DFT results

Crystal & System & Functional & Remark & Result \\
\hline
F/Si(100)-(2×1) with F-Si-Si-F dimers & etch step (*Si)2(*SiF)SiF → the surface without it + SiF2(g) (SiF2 leaving, with its neighbour's F; doped with P; P in place of a subsurface Si, two bonds from the site), in-plane cell area of 1.18 nm² & RPBE//r2SCAN+rVV10 & r2SCAN+rVV10 missed its lab check on desorption; a state is metallic, and so sensitive to the k-mesh; for the first to leave a perfect terrace; for very heavy doping, and the dopant's effect is uncertain by about 0.1 eV & energy of reaction to form the isolated products 3.11 eV \\
gas-phase protolysis Pt(acac)2 + (CH3)2NNH2 → Pt(CH3N(CH3)NH)(acac) + Hacac & Hacac: acetylacetone (enol), acac: acetylacetonate & transition-state theory with Eckart tunneling on ωB97M-V//ωB97X-D3(BJ) & this method missed its lab check on rates; part of the path wasn't followed, so the barrier may be higher & log10 of the reaction efficiency k/k$_{coll}$ at 100 °C in the high-pressure limit -18.5; log10 of the reaction efficiency k/k$_{coll}$ at 200 °C in the high-pressure limit -15.8; log10 of the reaction efficiency k/k$_{coll}$ at 300 °C in the high-pressure limit -14.1; log10 of the reaction efficiency k/k$_{coll}$ at 400 °C in the high-pressure limit -12.9 \\